Calculations on gaseous CoCp(CO)(thf) (name: carbonyl(cyclopentadienyl)(tetrahydrofuran)cobalt) with G0W0@ωB97X-D3(BJ)//ωB97X-D3(BJ) (remark: not checked against measurements; a ground state's spin is unsure) yield a binding energy of occupied level 31 counted down from the HOMO, degenerate levels counted once of 18.2 eV, a binding energy of occupied level 32 counted down from the HOMO, degenerate levels counted once of 20.4 eV, a binding energy of occupied level 33 counted down from the HOMO, degenerate levels counted once of 20.4 eV, a binding energy of occupied level 34 counted down from the HOMO, degenerate levels counted once of 21.7 eV, a binding energy of occupied level 35 counted down from the HOMO, degenerate levels counted once of 24.4 eV and a binding energy of occupied level 36 counted down from the HOMO, degenerate levels counted once of 25.8 eV. Calculations on gaseous Rh(acac)(cod) (name: (acetylacetonato)(1,5-cyclooctadiene)rhodium) with G0W0@ωB97X-D3(BJ)//ωB97X-D3(BJ) (remark: not checked against measurements) yield a binding energy of occupied level 31 counted down from the HOMO, degenerate levels counted once of 19.4 eV, a binding energy of occupied level 32 counted down from the HOMO, degenerate levels counted once of 21.3 eV, a binding energy of occupied level 33 counted down from the HOMO, degenerate levels counted once of 22.2 eV, a binding energy of occupied level 34 counted down from the HOMO, degenerate levels counted once of 23.9 eV, a binding energy of occupied level 35 counted down from the HOMO, degenerate levels counted once of 24.3 eV and a binding energy of occupied level 36 counted down from the HOMO, degenerate levels counted once of 24.3 eV.